Calculated properties

Q: What does PBEsol on HSE06 geometries give for the Coᵢ–B_Si pair in c-Si (charge 0, spin 1, about C3v symmetry, nucleus: Si with 4 Si at 2.35 to 2.37 Å, 4.4 Å from the atom with the most spin, mean of 6 alike)?
A: The site spin magnetisation (Voronoi-cell integration) is 0.012 electrons.